First-principles data

According to LAK on r2SCAN geometries, an In atom (bonded to 6 O; 2.67 Å from the defect) at interstitial H (charge -1; as a hydroxyl; nearest metals Ga at 2.3 Å, In at 2.6 Å, In at 2.7 Å, Ga at 2.7 Å and In at 2.9 Å) in amorphous In-Ga-Zn oxide (In:Ga:Zn = 2:2:1) (remark: such values missed their lab check, which had only other elements; a learned potential made the glass; the structure isn't a minimum in HSE06; metals trap two of the electrons, and in HSE06 such forms are almost never as stable as charge +1) has a ¹¹⁵In nuclear quadrupole coupling constant (C_Q) of 268 MHz.

According to LAK on r2SCAN geometries, an In atom (bonded to 5 O; 3.51 Å from the defect) at an O vacancy holding one H (charge +1; as H on metal; the missing O was bonded to 2 In and 1 Zn; nearest metals In at 2.0 Å, Zn at 2.1 Å, In at 2.1 Å, Ga at 3.5 Å and In at 3.5 Å) in amorphous In-Ga-Zn oxide (In:Ga:Zn = 4:2:3) (remark: such values missed their lab check, which had only other elements; a learned potential made the glass) has a ¹¹⁵In nuclear quadrupole coupling constant (C_Q) of 275 MHz.

At the HSE06 on r2SCAN geometries level, an In atom (bonded to 5 O; 3.52 Å from the defect) at an O vacancy (charge +2; the missing O was bonded to 3 In and 1 Zn; nearest metals In at 2.5 Å, In at 2.5 Å, In at 2.6 Å, Zn at 2.7 Å and In at 3.3 Å) in a-In–Ga–Zn–O with cation ratio In:Ga:Zn = 10:1:1 (remark: such values missed their lab check, which had only other elements; a learned potential made the glass) shows a ¹¹⁵In nuclear quadrupole coupling constant (C_Q) of -135 MHz.

According to r2SCAN with semicore states, an In atom (bonded to 5 O at 2.05 to 2.26 Å) in a-InZnO (In:Zn = 5:1) (non-defective cell, melt-quench realization 2) (remark: such values missed their lab check, which had only other elements; a learned potential made the glass) has a ¹¹⁵In nuclear quadrupole coupling constant (C_Q) of -169 MHz.

According to r2SCAN, an In atom (bonded to 6 O; 3.85 Å from the defect) at interstitial H (charge -1; as H on metal; nearest metals In at 1.7 Å, Zn at 3.2 Å, Ga at 3.4 Å, Ga at 3.7 Å and Zn at 3.8 Å) in amorphous InGaZnO4 of low density (4.75 g/cm³) (remark: such values missed their lab check, which had only other elements; a learned potential made the glass; usually not the lowest form at this charge) has a ¹¹⁵In nuclear quadrupole coupling constant (C_Q) of 384 MHz and a quadrupole asymmetry parameter η of 0.64.

At the HSE06 on r2SCAN geometries level, an In atom (bonded to 5 O; 2.29 Å from the defect) at an O vacancy (charge +2; the missing O was bonded to 1 In and 2 Ga; nearest metals Ga at 2.1 Å, In at 2.3 Å, Ga at 2.8 Å, In at 3.4 Å and Ga at 3.4 Å) in a-InGaO (In:Ga = 3:1) (remark: such values missed their lab check, which had only other elements; a learned potential made the glass; includes a lasting rearrangement of the glass) shows a ¹¹⁵In nuclear quadrupole coupling constant (C_Q) of 195 MHz.

According to r2SCAN, an In atom (neighbours O at 2.07, 2.22, 2.25, 2.26 and 2.31 Å; H at 1.88 Å; nearest metal Ga at 2.97 Å; 1.88 Å from the defect) at an O vacancy holding one H (charge -1; as H on metal; the missing O was bonded to 2 In and 1 Ga; nearest metals Ga at 1.6 Å, In at 1.9 Å, In at 2.3 Å, In at 3.2 Å and Zn at 3.3 Å) in a-In–Ga–Zn–O with cation ratio In:Ga:Zn = 1:2:1 (remark: such values missed their lab check, which had only other elements; a learned potential made the glass; metals trap two of the electrons, and in HSE06 such forms are almost never as stable as charge +1) has a ¹¹⁵In nuclear quadrupole coupling constant (C_Q) of -186 MHz and a quadrupole asymmetry parameter η of 0.67.

At the HSE06 on r2SCAN geometries level, an In atom (bonded to 6 O; 3.97 Å from the defect) at interstitial H (charge -1; as a hydroxyl; nearest metals Ga at 2.5 Å, Zn at 2.7 Å, In at 2.8 Å, Ga at 3.4 Å and Zn at 3.6 Å) in a-In–Ga–Zn–O with cation ratio In:Ga:Zn = 1:1:4 (remark: such values missed their lab check, which had only other elements; a learned potential made the glass; metals trap two of the electrons, and in HSE06 such forms are almost never as stable as charge +1; includes a lasting rearrangement of the glass) shows a ¹¹⁵In nuclear quadrupole coupling constant (C_Q) of 70 MHz.

According to LAK on r2SCAN geometries, an In atom (with a share of the trapped electrons; neighbours O at 2.11, 2.17, 2.33, 2.37 and 2.44 Å; nearest metal Ga at 2.60 Å; 2.51 Å from the defect) at interstitial H (charge -1; as a hydroxyl; nearest metals In at 2.4 Å, In at 2.5 Å, In at 2.6 Å, Ga at 2.8 Å and In at 3.1 Å) in a-InGaO (In:Ga = 2:1) (remark: such values missed their lab check, which had only other elements; a learned potential made the glass; the structure isn't a minimum in HSE06; it may ionize in a larger cell; metals trap two of the electrons, and in HSE06 such forms are almost never as stable as charge +1) has a ¹¹⁵In nuclear quadrupole coupling constant (C_Q) of 276 MHz and a quadrupole asymmetry parameter η of 0.43.

According to HSE06 on r2SCAN geometries, an In atom (bonded to 6 O at 2.07 to 2.51 Å) in a-In–Ga–Zn–O with cation ratio In:Ga:Zn = 2:1:1 (non-defective cell, melt-quench realization 1) (remark: such values missed their lab check, which had only other elements; a learned potential made the glass; the sign means little, as η is near 1) has a ¹¹⁵In nuclear quadrupole coupling constant (C_Q) of 235 MHz.

At the HSE06 on r2SCAN geometries level, an In atom (bonded to 6 O at 2.19 to 2.30 Å) in amorphous In-Zn oxide (In:Zn = 1:3) (defect-free, quenched sample 4) (remark: such values missed their lab check, which had only other elements; a learned potential made the glass) shows a ¹¹⁵In nuclear quadrupole coupling constant (C_Q) of 138 MHz.

At the r2SCAN level, an In atom (bonded to 5 O; 3.98 Å from the defect) at an O vacancy (charge 0; the missing O was bonded to 1 Ga and 2 Zn; nearest metals Ga at 1.6 Å, Zn at 1.7 Å, Zn at 1.7 Å, Zn at 3.0 Å and Zn at 3.2 Å) in a-In–Ga–Zn–O with cation ratio In:Ga:Zn = 5:1:3 (remark: such values missed their lab check, which had only other elements; a learned potential made the glass) shows a ¹¹⁵In nuclear quadrupole coupling constant (C_Q) of -204 MHz and a quadrupole asymmetry parameter η of 0.52.